Calculated properties

r²SCAN+SOC gives tetragonal MgTaPt₂ (P4/mmm, No. 123) a near-Fermi-level density of states (DOS, window half-width ≈ 0.2 eV) of 0.378 states/eV per atom.
DFT (LDA) gives monoclinic W₄Si₃Ge (C2/m, No. 12) a near-Fermi-level density of states (DOS, window half-width ≈ 0.2 eV) of 0.590 states/eV per atom.
vdW-DF-cx predicts that tetragonal NbRh (P4/mmm, No. 123) (+2.4% [100]/[001] shear strain) has a near-Fermi-level density of states (DOS, window half-width ≈ 0.2 eV) of 0.824 states/eV per atom, a Fermi velocity averaged over the Fermi surface of 6.076 10⁵ m/s, an energy difference ΔE with respect to the unstrained lattice of 3.409 meV/atom and a shearing stress of 2.874 GPa.
MS0 predicts that cubic Pt₃Rh (Pm3̄m, No. 221) has a near-Fermi-level density of states (DOS, window half-width ≈ 0.2 eV) of 1.637 states/eV per atom and a Fermi velocity averaged over the Fermi surface of 3.385 10⁵ m/s.